## monoclinic AgLi₄F₅ in C2/m, monoclinic
DFT (r2SCAN) results
magnetic moment per atom: 0.00 μB/atom